Computed values

Formula & Symmetry & System & Theory & Remark & Theoretical band gap [eV] & observed \\
\hline
L12 Pd3Fe & - & +2.4% biaxial strain in the (001) plane & GGA-PBE & - & 0.0 & unstrained Pd3Fe (Pm-3m): band gap = 0 eV (a metal, no gap) \\
YTlBr4 & Cmmm, #65 & - & WC & - & 2.8 & - \\
Li3BiS3 & R3c, #161 & - & LDA & - & 2.4 & - \\
LiMoP2O8 & P21/c & - & LDA & - & 0.0 & - \\
Hg6ZnS7 & I-4m2, #119 & - & r²SCAN & doubtful: the gap is so narrow that the bands may be crossed or inverted & 0.1 & - \\
Sc3Y2GaN6 & R3 & on the lattice of Sc3In2GaN6 & GGA-PBE & - & 2.9 & - \\
GaAlAs2 & P3m1 & at 2 GPa & PBE0@PBE & - & 2.4 & - \\
LiCaN & Pnma, #62 & - & GW (G0W0 from PBE) & - & 2.1 & - \\
indium monotelluride & - & 2D sheet, on the lattice of InSe & HSEsol & - & 1.7 & - \\
ErCoAgB2 & I-4m2, #119 & - & PBEsol+SOC & - & 0.0 & - \\
ordered Ga0.5Al0.5N & Pmn2_1, #31 & - & GW (G0W0 from PBEsol) & - & 4.1 & - \\
beta-gallium oxide & - & - & r²SCAN & - & 2.9 & band gap = 4.7 eV (β, approximate) \\
Pb3HfTi2O9 & Cmmm & - & r²SCAN & - & 2.5 & - \\
SnSi2O6 & C2, #5 & - & HSE06@PBE & - & 5.2 & - \\
GaAl3P3As & R3m, #160 & - & B3LYP & - & 2.7 & - \\
W2Mo2Se5Te3 & P3m1, #156 & +3.6% shear strain between [11-20] and [1-100] & HSE06@PBE & - & 0.7 & - \\